compound, case, functional, remark, imaginary frequency (rest of the glass fixed) [cm⁻¹], distance of the departing nitrogen atom from the attacked silicon atom [angstrom], "Si(attacked)–H(attacking, from the molecule) distance [angstrom]", d(H_attacking–H_transferred) [angstrom], interatomic distance between the departing N and the migrating H [angstrom]
"hydrogenated amorphous silicon carbonitride (a-SiCN:H, 39 at.% H, Si36N22C28H54 cell)", "reaction Si-N + H2 → Si-H + H-N of one molecule with one Si-N bond, at one 1.78 Å bond picked as typical, with the attacked Si bonded to 3 N and 1 C, and the leaving N to 3 Si at angles of 120° and 125° to the bond, at the transition state", r²SCAN+rVV10, the glass is a bond-switching model; other bonds change too; the highest of 3 saddles; a higher saddle may lie on the way, 949, 1.84, 2.81, 1.06, 1.26